Simulation summary

formula, symmetry, theory, remark, calculated Eg (direct) [eV]
AsSb3S3Te3, Pm, HSE06+D3(BJ), -, 0.554
Al2Ga2Sb3As, P3m1, DFT (PBEsol), doubtful: the gap is so narrow that the bands may be crossed or inverted, 0.015